crystal; case; method; remark; result
am-InGaZnO₄; "O atom (bonded to 1 In, 1 Ga and 2 Zn; 3.01 Å from the defect) at an O vacancy holding one H (charge -1; as H on metal; the missing O was bonded to 3 In; nearest metals In at 1.9 Å, In at 2.0 Å, In at 2.2 Å, Zn at 3.0 Å and In at 3.1 Å)"; HSE06 on r2SCAN geometries; "such values missed their lab check; a learned potential made the glass; it may ionize in a larger cell; metals trap two of the electrons, and in HSE06 such forms are almost never as stable as charge +1"; ¹⁷O QCC (C_Q) -2.28 MHz
In-Ga-Zn oxide (amorphous, 4:2:3 metal atomic ratio); "O atom (bonded to 2 In and 1 Zn; 2.97 Å from the defect) at an O vacancy holding one H (charge +1; as H on metal; the missing O was bonded to 2 In and 2 Zn; nearest metals Zn at 1.8 Å, Zn at 1.9 Å, In at 2.0 Å, In at 2.6 Å and In at 3.7 Å)"; r²SCAN; "such values missed their lab check; a learned potential made the glass"; "¹⁷O QCC (C_Q) -5.07 MHz; electric-field-gradient (EFG) asymmetry η 0.75"